We ran r²SCAN+rVV10 on rev-vdW-DF2 geometries on an ordered monolayer of the phosphonic acid C12H24F3O3P (R-PO(OH)2 → RPO3H* + H*, R = 12,12,12-trifluorododecyl, H* on a surface anion) on pristine GaN(101̄0) (2.43 × 10¹⁴ molecules/cm², 2 per cell) (remark: this kind of calculation missed its lab check; such changes were mostly too negative; protons moved, so the layer isn't quite the equation's product) and found that its work function change upon coating (vacuum level shift, no band bending) is 1.11 eV.
We ran RPBE//rev-vdW-DF2 on the reaction Ta(N(CH3)2)5(g) + 6 NH3(g) → TaN(s) + 10 HCN(g) + 19 H2(g) (remark: this method missed its lab check, putting depositions too far uphill) and found that its reaction energy (electronic) is 19.41 eV, its reaction free energy at 200 °C with each gas at 1 bar is 0.81 eV, its reaction free energy at 300 °C with each gas at 1 bar is -2.14 eV and its reaction free energy at 400 °C with each gas at 1 bar is -5.13 eV.
We ran rev-vdW-DF2//r²SCAN+rVV10 on the reaction I(g) → I(surface) on restructured C54 TiSi₂(001) with 11.5 I nm⁻² adsorbed on the initially bare surface (lateral cell area of 1.57 nm²) (remark: not checked against measurements; a rebuilt layer, which a real surface needn't reach) and found that its mean ΔE_rxn from zero up to this coverage is -2.32 eV.
When a complex of interstitial oxygen and interstitial hydrogen in zinc blende Si₀.₅Ge₀.₅ (alloy with ordered site occupancy, spin-only moment 0 μ_B at charge state +1, 1 μ_B at charge state 0, higher-energy metastable configuration at charge state 0) is calculated with DD-r²SCAN (remark: one charge is never the lowest (negative U); depends on the cell's size; such values missed their lab check), the PL FWHM (0 K, hole capture, initial charge 0) is 0.07 eV.
When an adsorbed 5-atom Co cluster on hydroxylated monoclinic-phase HfO₂(1̄11) carrying 2.3 terminal and 2.3 bridging OH per nm² (most stable cluster geometry obtained, surface reaction not included) is calculated with r²SCAN+rVV10 (remark: this method missed its lab check; rests on an intact structure that is metastable against reacting with the surface), the binding energy relative to separate adsorbed clusters of 3 and 2 atoms (positive if bound) is 1.33 eV.
When polar orthorhombic ZrO₂ (S.G. 29, Pca21), 1.56% O site vacancies, uncompensated ((111) film, in-plane strain +2% (biaxial), Zr₃₂O₆₃ cell, uniform P → −P via Pbcm, O ions crossing cation planes) is calculated with r²SCAN+rVV10 (remark: not checked against measurements), the barrier height for polarization switching is 143.5 meV per formula unit, the E_reversed − E_initial (dopants fixed in place) is -0.3 meV per formula unit, the half of the polarisation reversal 2P_s along the c-axis is 69.8 μC cm⁻² and the out-of-plane spontaneous polarization is 39.8 μC cm⁻².
We ran rev-vdW-DF2 on the band of the antisymmetric C-H stretch of CH3 bonded to O (2 modes per cell) at the reacting site after the step O-H* + Hf(MeCp)2Me(OMe) → O-Hf(MeCp)Me(OMe)* + MeCpH on α-cristobalite SiO2(101) with 4.9 single silanols per nm² (1.6 nm² cell) (remark: such values missed their lab check in r2SCAN+rVV10; the product may have lower forms) and found that its intensity-weighted harmonic frequency ΣI_iω_i/ΣI_i is 2986 cm^-1.
We ran r²SCAN+rVV10 on Pd_1 on Pt(111) (remark: this method missed its lab check on barriers; the program warned about an electronic state) and found that its lowest hopping diffusion barrier is 0.255 eV.
We ran DFT-r2SCAN on a silver-on-tantalum substitution in orthorhombic Ta₃N₅ (8f site, 6-fold N coordination, ⟨d⟩ = 2.09 Å) (remark: this charge state isn't settled) and found that its silver Bader net charge at a total defect charge of -2 is 0.94 e.
When a complex of a missing oxygen atom and a zirconium-on-lanthanum substitution in hexagonal La₂O₃ (charge 0, spin 1/2, on the O site with 4 La at a mean 2.39 Å, about Cs symmetry, nucleus: La with 7 O at 2.36 to 2.69 Å, 5.85 Å from the atom with the most spin) is calculated with r²SCAN on HSE06 geometries (remark: hardly checked against measurements for such a metal; this charge is never the stable one; the orbital term is left out, and may be large; the isotropic part lacks core polarization), the isotropic part of the ¹³⁹La hyperfine tensor is 6.94 MHz and the b(¹³⁹La) (A∥ = a_iso + 2b) is 1.27 MHz.
We ran harmonic transition-state theory on r²SCAN+rVV10//rev-vdW-DF2 on WOCl₄* → WOCl₃* + Cl* on H-precovered, Si-terminated tetragonal WSi₂(112) (7.2 H/nm²) (simulation cell of 1.24 nm² in the surface plane) (remark: the same calculation in rev-vdW-DF2 missed its lab check on clean surfaces' barriers; the layer rearranges into a higher form than its reference, and a lower one may exist; any barrier to entering the layer is left out; DFT didn't follow the whole path; may be too fast, as any rise to the separated fragments isn't counted) and found that its base-10 logarithm of the reaction probability per incident gas molecule at 300 °C, if not blocked by the layer is 0.0.
When a complex of a missing indium atom and a tungsten-on-indium substitution in bixbyite In₂O₃ [Ia3̄, cubic] (charge +1, spin 1/2, on the In site with 6 O at a mean 2.18 Å and the In site with 6 O at a mean 2.19 Å, about C1 symmetry, nucleus: In with 6 O at 2.10 to 2.27 Å, 2.22 Å from the atom with the most spin) is calculated with DD-PBE0 on HSE06 geometries (remark: this charge is never the stable one; the isotropic part lacks core polarization), the ¹¹⁵In isotropic hyperfine constant is -72.2 MHz and the b(¹¹⁵In) (A∥ = a + 2b) is -2.53 MHz.
We ran a mean-field microkinetic model on r²SCAN+rVV10//rev-vdW-DF2 (worse than guessing on published processes) on three-step thermal ALD of Ir on Ir(211) ([Ir(chd)(MeCp)] → O₂ → H₂) (doses: 10 Pa for 2 s then 100 Pa for 10 s then 100 Pa for 10 s, with 5 s purges, chd: 1,3-cyclohexadiene) (remark: this model missed its lab check; every site acts as a step edge in the model; the precursor already loosens a ligand as it lands; the model has no sink for the precursor's carbon, so any that stays limits growth; self-limited growth, with solid C favoured) and found that its net GPC (Ir, 300 °C) is 1.7 atoms/nm².
We ran DFT-r2SCAN on an O-vacancy–2H complex near the interface of an Al₂O₃ overlayer on Ge(001) (in amorphous Al₂O₃, 0.4 Å from interface 1, where the upper (001) face of Ge meets Al₂O₃) (remark: one site in one model; the passivant doesn't stay bonded at the defect; not checked against measurements) and found that its −ΔE for the capture of 2 free H atoms, with q = 0 before and after capture is 5.83 eV, its Eb relative to 2 isolated H atoms (Eb > 0 if bound), EF at the valence band maximum of Ge is 5.83 eV, its Eb(2 H), free-atom reference, positive if bound, EF = E_VBM + Eg/2 of Ge is 5.83 eV and its binding energy of 2 H atoms with respect to free atoms, positive for bound, Fermi level at the Ge conduction-band edge is 5.83 eV.
When a complex of a missing silicon atom and a magnesium-on-silicon substitution in 4H-SiC (both on k sites of Si, spin moment 1 μB in charge state -1 and 2 μB in charge state -2, metastable in charge state -2) is calculated with HISS (remark: the same atoms are lower as another defect; may be a broken-symmetry spin state; the spin is unsure; the pair isn't bound at some charges; from an extrapolated curve; such barriers missed their lab check, and real ones can be far lower), the height of the crossing point above the initial-state minimum in the configuration coordinate diagram, hole capture at q = -2 is 1.04 eV.
We ran r²SCAN+rVV10 on a C atom (in C2H5; bonded to 2 H and C, and to Al of the surface; one of 2 alike) of the adsorbed product of the step ZnEt* → Zn* + Et* (earlier: ZnEt2 dissociates at its bond to Et) on clean Al(111) surface (at a coverage of 0.91/nm²) (remark: the product may have lower forms) and found that its C–H bond length is 1.10 Å, its r(C-C) is 1.53 Å, its r(C_ads–Al_surf) is 2.01 Å and its height above the topmost non-hydrogen atom of the adsorbate-free surface is 2.6 Å.
When V_Si near the polar-face nitrided SiO₂–4H-SiC interface (6.4 Å into the 4H-SiC from interface 2, the C face, (000-1), of 4H-SiC against nitrided SiO2, at a site bonded to 4 C) is calculated with TASK (remark: one site in one model; the defect moves or rebonds away from this site; the same calculation in HSE06 missed its lab check), the U_eff = E(q+1) + E(q−1) − 2E(q) at q = +1 is 0.82 eV, the U_eff = E(q+1) + E(q−1) − 2E(q) at q = 0 is -0.95 eV and the U_eff = E(q+1) + E(q−1) − 2E(q) at q = -1 is 0.99 eV.
When acetylacetone (enol) adsorbed on Si(100)-(2×1), with one Br on each dimer atom (molecularly adsorbed at 0.85 per nm²) is calculated with r²SCAN+rVV10 (remark: not checked against measurements), the adsorption energy, defined as E(adsorbate/surface) − E(surface) − E(free adsorbate) is -0.47 eV.
When the Cl-decorated V_As near the interface between Al₂O₃ and cation-terminated In₀.₅Ga₀.₅As(001) (In₀.₅Ga₀.₅As side, 2.0 Å from interface 1, i.e. the upper (001) face of In₀.₅Ga₀.₅As with cation termination meeting Al₂O₃) is calculated with HISS (remark: one site in one model; one charge is only metastable; the same calculation in HSE06 missed its lab check), the thermodynamic charge transition level ε(+2/+1) referenced to the In₀.₅Ga₀.₅As valence band maximum is 1.05 eV.
When HF₂⁻ attack on a Si(GeH₃)(OH)₂-GeH₃ cluster representing SiGe with Si–Ge bond rupture in aqueous medium (1 extra explicit H2O, etchant concentration 1 mol/L, stepwise via adduct) is calculated with r²SCAN-D4/SMD//B3LYP-D4 (remark: this method missed its lab check; with so few waters the separated reactants lie too high, so the etchant seems too reactive), the Gibbs free energy of the reactant complex relative to the separated reactants at 25 °C is -0.5 kJ/mol, the ΔG‡(TS1) vs. separated reactants (Si–F formation, 25 °C) is 43.6 kJ/mol, the Gibbs free energy at 25 °C of adduct intermediate Int1 referenced to the infinitely separated reactants is 21.0 kJ/mol, the free energy of the second transition state (Si–Ge bond breaking) relative to the isolated reactants at 25 °C is 36.0 kJ/mol, the Gibbs free energy of the second intermediate (bond cleaved, new group on the central atom) relative to the separated reactants at 25 °C is 9.7 kJ/mol and the ΔG‡ of TS3 (step with 2 H transfers) with respect to the separated reactants at 25 °C is 3.6 kJ/mol.
We ran HISS on a nickel-on-indium substitution in InP (N↑ − N↓ equivalent to 3 μB at q = 0 and 2 μB at q = -1) (remark: a lower electronic state was found; a real capture probably passes through an excited state; the carrier changes its orbital on the way; such barriers missed their lab check, and real ones can be far lower) and found that its height of the crossing point above the initial-state minimum in the configuration coordinate diagram, hole capture at q = -1 is 0.00 eV and its nonradiative hole capture barrier in the Marcus approximation, charge state -1 before capture is 0.00 eV.
When the reaction Si-O + NH3 → Si-NH2 + H-O of one molecule with one Si-O bond in non-crystalline ZrSiO₄ (breaking one 1.68 Å bond picked to give a low-energy product, where the target Si has 4 bonds to O and the outgoing O has 1 to Si and 2 to Zr, the breaking one meeting the others at 101° and 129°) is calculated with r²SCAN on r²SCAN+rVV10 geometries (remark: barely checked against measurements; a learned potential made the glass; other bonds change too; probably about 0.2 eV too low, to judge by coupled cluster on molecules; the search is unsure in glasses with a metal; includes the molecule's move from another atom, where it may react more easily), the activation energy Ea from the lowest-energy pre-reaction state at the bond is 2.64 eV.
When a Ga atom (bonded to 6 O at 1.92 to 2.12 Å) in amorphous In-Ga-Zn oxide (In:Ga:Zn = 1:4:1) (defect-free, quenched sample 7) is calculated with LAK on r²SCAN geometries (remark: such values missed their lab check; a learned potential made the glass; the sign means little, as η is near 1), the ⁷¹Ga quadrupole coupling C_Q (eQV_zz/h) is -9.4 MHz.
When the gas-phase dissociation V(NtBu)Br3⁻ → V(NtBu)Br2⁻ + Br is calculated with ωB97M-V//ωB97X-D3(BJ) (remark: not checked against measurements; far from the other functionals; the double hybrid and the other functionals disagree), the dissociation energy at 0 K is 3.23 eV.